Calculations on KCuCrN2 [P-4m2] (on the lattice of KCuWN2) with LAK yield a total magnetic moment per atom of 0.40 μB/atom.
With LDA, we obtain for MnPtAs [P6̄2m] (NM calculation) (remark: doubtful: it includes the strain energy of another functional's geometry) an energy relative to the FM-initialized state of 603.1 meV per Mn atom.
Calculations on Mo₂Ir₂NiSi₄ [P3m1] with PBE (remark: doubtful: it includes the strain energy of another functional's geometry) yield a formation energy from the elements of -0.18 eV/atom.
With PET-OMat-S (machine-learned potential), we obtain for AuCu₂Sn [Amm2] ((001) biaxial strain, ε = -0.5%) a strain energy per atom of 0.179 meV/atom and a mean in-plane stress σ_∥ (positive = tensile) of -0.348 GPa.